transition-state theory on r2SCAN on r2SCAN+rVV10 geometries predicts that one Cl2 molecule in amorphous SiO2 with one OH group to six Si (modelled as Si36O75H6) (remark: not checked against measurements; the glass is a bond-switching model; may hold only below about 10^3 Pa; uncertain by an order of magnitude or more; a real film may be far more permeable; in some cells a lower path may be missing, or counted from a lower form of the glass) has a decadic logarithm of the gas permeability coefficient in mol/(m s Pa), low-concentration limit, 25 °C, median of 5 model cells of -44.8.
transition-state theory on PBE0-D3(BJ) on r2SCAN+rVV10 geometries gives one H2O molecule in glassy Na₂Si₂O₅ (remark: not checked against measurements; a learned potential made the glass; for the intact gas, which may also react with the glass; uncertain by an order of magnitude or more; a real film may be far more permeable; in some cells one of the path's saddles is unconfirmed, so the barrier may be too low, or a lower path may be missing) a decadic logarithm of the gas permeability coefficient in mol/(m s Pa), low-concentration limit, 200 °C, median of 5 model cells of -19.3 and a decadic logarithm of the gas permeability coefficient in mol/(m s Pa), low-concentration limit, 400 °C, median of 5 model cells of -18.3.
transition-state theory on r2SCAN+rVV10 gives one Ne atom in glassy Ta₂O₅ (remark: not checked against measurements; a learned potential made the glass; uncertain by an order of magnitude or more; a real film may be far more permeable; in some cells the top is approximate, as no saddle converged, or the barrier is only a lower bound for its path) a decadic logarithm of the gas permeability coefficient in mol/(m s Pa), low-concentration limit, 25 °C, median of 5 model cells of -37.0, a decadic logarithm of the gas permeability coefficient in mol/(m s Pa), low-concentration limit, 200 °C, median of 5 model cells of -28.5 and a decadic logarithm of the gas permeability coefficient in mol/(m s Pa), low-concentration limit, 400 °C, median of 5 model cells of -24.2.
transition-state theory on rev-vdW-DF2 on r2SCAN+rVV10 geometries predicts that one N2 molecule in glassy MgSiO₃ (remark: not checked against measurements; a learned potential made the glass; uncertain by an order of magnitude or more; a real film may be far more permeable; in some cells a lower path may be missing, or the top is approximate, as no saddle converged, or counted from a lower form of the glass, or one of the path's saddles is unconfirmed, so the barrier may be too low) has a decadic logarithm of the gas permeability coefficient in mol/(m s Pa), low-concentration limit, 25 °C, median of 5 model cells of -69.7, a decadic logarithm of the gas permeability coefficient in mol/(m s Pa), low-concentration limit, 200 °C, median of 5 model cells of -49.8, a decadic logarithm of the gas permeability coefficient in mol/(m s Pa), low-concentration limit, 400 °C, median of 5 model cells of -39.6 and a decadic logarithm of the gas permeability coefficient in mol/(m s Pa), low-concentration limit, 900 °C, median of 5 model cells of -29.3.